First-principles data

Hf8Al (space group I4/mmm), (001) surface, 8.5 Å film / MS-PBEl (remark: doubtful: it includes the strain energy of another functional's geometry) / surface energy 1.76 J/m2
Y5Zr3N8 (space group R-3m, rhombohedral), Bi at the Zr position (Bi_{Zr}), 1 of 6 replaced / r²SCAN / energy of substitution 6.37 eV
NiAl5 (10-10) (space group P-3m1, trigonal), d_slab = 4.9 Å / GGA-PBEsol / surface energy 1.15 J/m2
MAX-phase V2GaC (11-20), d_slab = 7.3 Å / GAM / N(E) within ~0.2 eV of E_F 0.712 states/eV per atom
Ag2HgGeSOTe2 (space group P1, triclinic) / GGA-PBEsol / G_VRH 10.17 GPa / Young's modulus (Voigt–Reuss–Hill average) 28.63 GPa / highest zone-center phonon frequency of the computed cell 631.3 cm-1 / ν_H 0.408 / longitudinal wave velocity of the polycrystalline aggregate 3.029 km s⁻¹ / transverse sound velocity v_t of the polycrystalline aggregate 1.195 km s⁻¹
TaNb2N3 (space group Imm2, orthorhombic) / r²SCAN-L / N(E) within ~0.4 eV of E_F 0.108 states/eV per atom
Hf4VC5 (001) (space group I4/mmm, tetragonal), d_slab = 11.2 Å / HSE / computed band-gap energy 0.00 eV
Y3IrAu2In3 (10-10) (space group P-62m, hexagonal), d_slab = 13.2 Å / r²SCAN / N(E) within ~0.2 eV of E_F 0.730 states/eV per atom